DFT results

crystal; space group; functional; remark; E_mix (ref. AgGaS2 and AgAlS2, both I-42d) [meV per atom]
Ag2AlGaS4; I-4; hybrid DFT (HSE06); doubtful: it includes the strain energy of another functional's geometry; 0.956